## N_Si in PtSi(011) (Si-terminated, top-plane site), axes b < a < c, N relaxes off the site
rev-vdW-DF2 results
signed vertical distance of N above the clean slab's top atoms: 0.49 Å
N displacement from the ideal lattice site: 2.17 Å
d_min(N–Si): 1.70 Å
d_min(N–Pt): 2.12 Å
N Bader charge: -1.26 e
greatest distance moved by a host atom: 0.29 Å

## clean W(110), reaction AlMe3 → C3H8Al* + H* (by C-H scission; AlMe3 = trimethylaluminium) at a full inhibitor layer of (dimethylamino)trimethylsilane (bound by SiMe3(NMe2) → SiC5H14N* + ½ H2; 2.0 per nm²), 1.48 nm² cell
r²SCAN+rVV10 results
remark: other bonds change too
reacting C···H separation at the transition state: 1.36 Å
reacting H···W separation at the transition state: 2.22 Å
reacting C···W separation at the transition state: 2.25 Å

## Al2O3 on the As-terminated (001) face of In0.5Ga0.5As, mean line of the regular In atoms inside the In0.5Ga0.5As in a stack
PBEsol ΔSCF on HSE06 geometries results
remark: one small model of the interface; the alloy is an ordered stand-in
offset of the In0.5Ga0.5As-VBM-referenced In 3d binding energy from the vacuum-referenced value for InCl3 vapor: -9.01 eV

## HF* + * → F* + H* on Rh(211), with * a surface site
harmonic transition-state theory on RPBE//rev-vdW-DF2 results
log10 k_f(200 °C) in s⁻¹: 7.7
log10 k_f(300 °C) in s⁻¹: 8.5
log10 k_f(400 °C) in s⁻¹: 9.1
log10 of the reverse rate constant in s⁻¹ at 300 °C, per site at unit coverages: 4.5
reactive sticking coefficient at 300 °C (log10): -4.9

## the gas-phase dissociative ionization e⁻ + TaCl4(OCH2CF3) → TaCl3(OCH2CF3)⁺ + Cl + 2 e⁻
PBE0-D3(BJ)//ωB97X-D3(BJ) results
remark: not checked against measurements
thermochemical threshold E_th(0 K): 10.53 eV

## a-InGaZnO4 cooled at a rate of 3 × 10¹² K/s, O atom (bonded to 4 In and 1 Zn at 2.09 to 2.37 Å), defect-free, quenched sample 7
LAK on r²SCAN geometries results
remark: such values missed their lab check; a learned potential made the glass; the sign means little, as η is near 1
NQCC C_Q for ¹⁷O: -0.71 MHz

## gaseous Hf(NH2)2, name: diamidohafnium
ωB97M-V without VV10//ωB97X-D3(BJ) results
remark: the spin-orbit correction may lower a closed shell slightly too much
dipole moment μ: 0.92 D

## bare WC(0001), ending in W, recoil ejection of C from the surface, kick along the outward normal to the C atom, which has 6 C-W bonds to the surface and lies 1.35 Å below the highest atom, 0.88 nm² cell at 0 K
r²SCAN+rVV10 on r²SCAN geometries results
remark: not checked against measurements; r2SCAN probably overstates the slab's magnetism
vertical dissociation energy for removing a neutral carbon atom at fixed geometry: 10.67 eV

## surface-hydroxylated α-Al2O3(0001) with bridge-bonded OH at an areal density of 15.3 nm⁻², band of the C-H stretch of CH3 bonded to O (one mode per cell) at the reacting site after the step O-H* + Hf(MeCp)2Me(OMe) → O-Hf(MeCp)2(OMe)* + CH4, 1.4 nm² cell
PBEsol results
remark: such values missed their lab check in r2SCAN+rVV10; the product may have lower forms
harmonic vibrational frequency: 2934 cm⁻¹

## Y (P63/mmc), slip by 1/3[-12-10] on (10-10)
r²SCAN results
remark: not checked against measurements
unstable stacking fault energy γ_usf with relaxation only normal to the slip plane: 169 mJ/m²
u_max/u_slip on the γ-line, with relaxation only perpendicular to the slip plane: 0.4
peak restoring shear stress from the GSFE curve, normal-only relaxation: 2.12 GPa

## tetragonal (P42/nmc) Hf0.5Zr0.5O2 with Ge on 6.25% of the cation sites, clamped to the polar phase's (111) plane at -3% biaxial strain, in its own lowest orientation, one quasi-random Hf15Zr15Ge2O64 cell
LDA results
remark: not checked against measurements; the tetragonal cell is distorted, and is tetragonal only on average
shortest pseudocubic lattice parameter: 4.993 Å
intermediate pseudocubic lattice parameter: 5.002 Å
longest pseudocubic axis: 5.166 Å

## gaseous LaOBr, name: bromooxolanthanum
ωB97X-D3(BJ) results
zero-point energy correction: 0.072 eV

## HfZrO4 (Pc), Pt on Hf's site, net spin 0 μB at charge -2 and 1 μB at charge -3, in a metastable form at charge -3
HISS results
remark: one charge is never the lowest (negative U); the host also self-traps holes; such values missed their lab check
vertical luminescence energy for valence-band hole capture, initial defect charge -3: 3.90 eV

## the reaction cyclo[C(CH3)(O)CHCHCHCH]* → CH3C(O)CHCHCHCH* on Ir(111)
harmonic transition-state theory on r²SCAN+rVV10//rev-vdW-DF2 results
remark: the same calculation in rev-vdW-DF2 missed its lab check on barriers
log10 k_f(200 °C) in s⁻¹: 5.9
log10 k_f(300 °C) in s⁻¹: 7.2
log10 k_f(400 °C) in s⁻¹: 8.2
log10 k_r (s⁻¹) for the reverse reaction at 300 °C: 3.8

## prereactive complex in the gas-phase abstraction reaction of HfCl4 with CH3 forming HfCl3 and CH3Cl, doublet
PBE0-D3(BJ)//ωB97X-D3(BJ) results
remark: not checked against measurements; strong spin-orbit coupling is left out
enthalpy relative to the separated reactants at 298 K: -18.0 kJ/mol

## In2O3 (cubic, Ia-3) with a substitutional Ga content of 9.5×10²⁰/cm³ (3.12% of In lattice sites), periodic array of neutral dopants, site beside 6 O, at the undoped r2SCAN lattice, site symmetry -3, no spin-orbit coupling
TASK on r²SCAN geometries results
remark: not checked against measurements; another form is close in energy, and other methods may prefer it
electron–dopant scattering potential (rms matrix element × cell volume) for states 0.62 Å⁻¹ apart and 1.21 eV from the band edge: 3 eV Å³